- HfZrN2 (space group P4/mmm): WC (remark: doubtful: it includes the strain energy of another functional's geometry) ΔE_mix vs. Fm-3m ZrN and Fm-3m HfN -2.253 meV/atom